Simulation summary

| compound | case | method | remark | energy required to remove the H atom to a free neutral atom at fixed defect charge -2 [eV] | binding energy with respect to atomic H (positive = exothermic binding) at E<sub>F</sub> = E<sub>V</sub> of amorphous InGaZnO<sub>4</sub> [eV] |
|---|---|---|---|---|---|
| a Ga vacancy with added H near the interface of amorphous SiO2 on amorphous InGaZnO4 (model 2) | 2.4 Å into the amorphous InGaZnO4 from interface 1 | r2SCAN meta-GGA | one site in one model; includes a wider rearrangement of the stack; not checked against measurements | 4.55 | 4.76 |